Calculated properties

compound, case, functional, remark, result
(101) facet of SiO2 in the α-cristobalite phase capped with 4.9 OCH3 per nm², "surface C atom (bonded to 3 H, and to S of the adsorbate; 0.8 Å above the adsorbate-free surface's top heavy atom) beside reacted EtSH (split into C3H8S (with CH3 from the slab, with no bond to the surface) and H (on O)), θ = 0.61 nm⁻²", r2SCAN+rVV10, other products may be lower, bond length C-H 1.09 Å; bond length C-S (to the adsorbate) 1.80 Å
"fluorinated monoclinic HfO2(001), with 7.6 bridging F per nm²", "C atom (bonded to H, O and 2 C) of intact adsorbed iPrOH, coverage 0.95 per nm²", r2SCAN+rVV10, "one of several forms of this termination; the surface is metastable, as it has a lower form", bond length C-H 1.09 Å; bond length C-O 1.47 Å; bond length C-C 1.51 Å; height above the adsorbate-free surface's top heavy atom 1.9 Å
hydroxylated α-Al2O3(1-102) surface with 4.1 terminal and 4.1 bridging OH groups per nm², "C atom (in C3H9Si; bonded to 3 H and Si; one of 3 alike) of reacted SiMe3Cl (split into C3H9Si (on O) and Cl (on Al)), θ = 0.82 nm⁻²", r2SCAN+rVV10, other products may be lower, bond length C-H 1.09 Å; bond length C-Si 1.86 Å; height above the adsorbate-free surface's top heavy atom 3.0 Å
"fluorinated wurtzite ZnO(10-10) slab, 11.9 F per nm²", "C atom (bonded to 2 H, C and S) of intact adsorbed EtSH, θ = 0.75 nm⁻²", r2SCAN+rVV10, "the surface is metastable, as it has a lower form; a bond of the surface opens", bond length C-H 1.09 Å; bond length C-C 1.51 Å; bond length C-S 1.84 Å; height above the adsorbate-free surface's top heavy atom 1.5 Å
OH-terminated β-Ga2O3(010) with 5.8 terminal and 5.8 bridging hydroxyls per nm², "C atom (in C9H17N2Zr; bonded to H, 2 C and Zr; one of 5 alike) of the adsorbed product of the step O-H* + ZrCp(NMe2)3 → O-Zr(C5H5)(NMe2)2* + HNMe2, θ = 0.73 nm⁻²", r2SCAN+rVV10, the product may have lower forms, bond length C-H 1.08 Å; bond length C-C 1.41 Å; bond length C-Zr 2.58 Å; height above the adsorbate-free surface's top heavy atom 0.7 Å
β-Si3N4(0001) with 6.0 F and 6.0 NH per nm², "C atom (bonded to 3 H and C; 2.6 Å above the adsorbate-free surface's top heavy atom; one of 2 alike) of intact adsorbed AlEt3, coverage 0.67 per nm²", r2SCAN+rVV10, "at best metastable, as a reacted form is lower", bond length C-H 1.09 Å; bond length C-C 1.53 Å
clean Ru(0001), "C atom (bonded to H and 2 C, and to 3 Ru of the surface; one of 2 alike) of intact adsorbed NiCp2, θ = 0.99 nm⁻²", r2SCAN+rVV10, "partly dissociated, with a bond stretched by over 18%", bond length C-H 1.12 Å; shortest bond length C-C 1.45 Å; longest bond length C-C 1.47 Å; shortest bond length C-Ru (to the surface) 2.35 Å; longest bond length C-Ru (to the surface) 2.55 Å; height above the adsorbate-free surface's top heavy atom 1.9 Å
"Si(100)-(2×1), with one H on each dimer atom", "C atom (in C6H14O3V; bonded to 3 H and C; one of 4 alike) of the adsorbed product of the step Si-H* + VO(OiPr)3 → Si-VO(OiPr)2* + iPrOH, coverage 0.85 per nm²", r2SCAN+rVV10, the product may have lower forms, bond length C-H 1.09 Å; bond length C-C 1.52 Å; height above the adsorbate-free surface's top heavy atom 4.5 Å
amorphous Ta2O5 with a surface OH density of 4.7 nm⁻², "C atom (in C2H6AlO; bonded to 2 H, C and Al) of the adsorbed product of the step O-AlEt2* + H2O → O-AlEt(OH)* + C2H6 (earlier: AlEt3 monomer binds at O-H and loses Et as C2H6), θ = 0.79 nm⁻²", r2SCAN+rVV10, "one small patch, and a learned potential made the glass; the surface is metastable, as it has a lower form; the product may have lower forms", bond length C-H 1.10 Å; bond length C-C 1.53 Å; bond length C-Al 1.96 Å; height above the adsorbate-free surface's top heavy atom 0.5 Å
"AlN(0001), with three F for every four top Al atoms", "C atom (in C2H6Ga; bonded to 3 H and Ga) of reacted GaMe3 (split into C2H6Ga (on Al and F) and CH3 (on Al)), coverage 1.00 per nm²", r2SCAN+rVV10, the slab has an unscreened polarization field; other products may be lower, bond length C-H 1.09 Å; bond length C-Ga 1.91 Å; height above the adsorbate-free surface's top heavy atom 2.7 Å
pristine GaN (10-10) facet, "C atom (in CH3; bonded to 3 H, and to Ga of the surface) of reacted AlMe2Cl (split into CH3AlCl (on Ga and N) and CH3 (on Ga)), θ = 1.01 nm⁻²", r2SCAN+rVV10, other products may be lower, bond length C-H 1.09 Å; bond length C-Ga (to the surface) 1.97 Å; height above the adsorbate-free surface's top heavy atom 2.0 Å
pristine In0.5Ga0.5As (110) facet, "C atom (in CH3; bonded to 3 H, and to Ga of the surface) of reacted GaMe3 (split into C2H6Ga (on As) and CH3 (on Ga)), θ = 0.69 nm⁻²", r2SCAN+rVV10, the alloy is an ordered stand-in; other products may be lower, bond length C-H 1.09 Å; bond length C-Ga (to the surface) 1.97 Å; height above the adsorbate-free surface's top heavy atom 1.4 Å